First-principles data

formula & space group & case & functional & remark & result \\
\hline
SnZn & C2/m & - & DFT (PBEsol) & doubtful & Fermi-surface average of v_F 13.31 10⁵ m/s \\
ω-titanium & - & - & hybrid DFT (HSE06) & - & Fermi-surface average of v_F 2.190 10⁵ m/s \\
SnIn & P4/mmm & - & WC & doubtful & Fermi-surface average of v_F 10.19 10⁵ m/s \\
VCuRh₂ & Fm3̄m & same cell size and shape as Rh₂CuPb & vdW-DF-cx & - & Fermi-surface average of v_F 2.167 10⁵ m/s \\
InZrSi₂ & P4/mmm & - & DFT (LDA) & doubtful & Fermi-surface average of v_F 6.050 10⁵ m/s \\
InLaAgSr & P4mm & same cell size and shape as SrMgLaIn & SCAN+rVV10 & doubtful & Fermi-surface average of v_F 3.414 10⁵ m/s \\
ordered YIn₀.₅Ga₀.₅ & Amm2 & - & DFT (r2SCAN) & doubtful & Fermi-surface average of v_F 3.042 10⁵ m/s \\
CoScC₂ & Amm2 & - & WC & doubtful & Fermi-surface average of v_F 2.401 10⁵ m/s \\
CoRhRu₂ & P2/m & - & DFT (PBEsol) & - & Fermi-surface average of v_F 4.471 10⁵ m/s; VRH shear modulus G 196.3 GPa; isotropic Young's modulus in the Voigt–Reuss–Hill (VRH) scheme 487.4 GPa; unscreened plasma energy averaged over polarisation directions 8.274 eV; (ρλ)_avg over directions 4.225 10⁻¹⁶ Ω m²; Poisson's ratio (Hill) 0.242 \\
Li₂PtCa & P4/mmm & - & DFT (PBEsol) & doubtful & Fermi-surface average of v_F 5.059 10⁵ m/s \\
InAgCa₂ & P4/mmm & - & DFT (PBEsol) & doubtful & Fermi-surface average of v_F 5.566 10⁵ m/s \\
L12 PdNi₃ & - & - & DFT (PBEsol) & doubtful & Fermi-surface average of v_F 2.371 10⁵ m/s \\
IrSc₂Mg & P4/mmm & - & HSE03+SOC & doubtful & Fermi-surface average of v_F 5.457 10⁵ m/s \\
ordered ScTe₀.₅S₀.₅ & R3m & -1% (112̄0) biaxial strain & DFT (PBEsol) & - & Fermi-surface average of v_F 2.905 10⁵ m/s; energy difference ΔE with respect to the unstrained lattice 2.367 meV/atom; average in-plane stress (tensile positive) -1.888 GPa \\
Ni₂TiLa & Amm2 & - & DFT (PBEsol) & - & Fermi-surface average of v_F 2.401 10⁵ m/s; VRH shear modulus G 19.53 GPa; isotropic Young's modulus in the Voigt–Reuss–Hill (VRH) scheme 54.02 GPa; unscreened plasma energy averaged over polarisation directions 3.509 eV; (ρλ)_avg over directions 11.90 10⁻¹⁶ Ω m²; Poisson's ratio (Hill) 0.383 \\
Pt₂NbCd & P4/mmm & - & optB88-vdW & doubtful & Fermi-surface average of v_F 5.934 10⁵ m/s \\